Calculated properties

Q: What does PBEsol on r²SCAN+rVV10 geometries give for a free-standing (100) film of 6 cation layers cut from polar orthorhombic (Pca21) HfO2 (polar axis c, 1×2 cell, bare) (remark: not checked against measurements)?
A: The surface energy γ (mean of both faces) is 1.6 J m-2, the E − E(bulk monoclinic P21/c) is 489.1 meV per cation, the relative energy of the parent bulk polymorph, referenced to bulk monoclinic P21/c is 60.0 meV per cation and the absolute difference in E_vac between the top and bottom surfaces is 0.00 eV.

Task: estimate the transition-state theory on HSE06-D3(BJ)//r²SCAN+rVV10 result for the reaction OH* + iPrOH → OiPr* + H2O (iPrOH = isopropanol) on amorphous SiO2 surface with an OH density of 4.1 nm⁻² (1.45 nm² surface unit cell, gas-phase pressure of 10 Pa) (remark: r2SCAN+rVV10 missed its lab check on sticking probabilities; one patch of a glass that a learned potential made; the slab has a lower form).
Answer: activation energy for reaction out of the adsorbed state from the Arrhenius equation at 250 °C 1.48 eV, decadic logarithm of the rate coefficient in s⁻¹ for reaction out of the adsorbed state at 250 °C -2.8, log10 of the reverse rate constant in s⁻¹ at 250 °C 4.3 and log10 of the reactive sticking coefficient at 250 °C -10.3

Q: What does r²SCAN-D4//PBE0-D3(BJ) give for the gas-phase reaction CoCp2 + H2 → CoCpH + CpH (remark: not checked against measurements; a ground state's spin is unsure)?
A: The reaction enthalpy at 298 K is 198.5 kJ mol⁻¹.

Q: What does transition-state theory with Eckart tunneling on PBE0-D3(BJ)//ωB97X-D3(BJ) give for the gas-phase protolysis Pt(MeCp)(CH3)3 + CH3OH → Pt(CH3O)(MeCp)(CH3)2 + CH4 (remark: the same calculation in ωB97M-V missed its lab check on rates)?
A: The log10 of the bimolecular rate constant in cm³/(molecule·s) at 100 °C (high-pressure limit) is -37.9, the log10 of the bimolecular rate constant in cm³/(molecule·s) at 200 °C (high-pressure limit) is -33.1, the log10 of the bimolecular rate constant in cm³/(molecule·s) at 300 °C (high-pressure limit) is -29.9 and the log10 of the bimolecular rate constant in cm³/(molecule·s) at 400 °C (high-pressure limit) is -27.6.